DFT results

At the a learned potential, in random cells that it relaxed and DFT didn't level, FeCo4Ni7 (P-1) (pair: Co Ni) shows an ordering energy by a learned potential, in cells that it relaxed and DFT didn't of 3 meV per atom.